Ge3Si in #186, (10-10)-oriented surface, 10.3 Å film, hydrogen-capped; LDA (remark: doubtful: it includes the strain energy of another functional's geometry); surface formation energy with respect to the bulk and H2 molecules 0.155 J m-2
LuVAs2Cl2 in Pm, sheet, 2 layers; r2SCAN+rVV10 (remark: doubtful); ionization potential (IP) 5.73 eV
HfS4Zr in #10, 2D sheet, 1 layer; PBEsol; electron affinity 5.35 eV
AlAsInP in #8; AM05 (remark: doubtful: it includes the strain energy of another functional's geometry); formation energy -0.32 eV atom⁻¹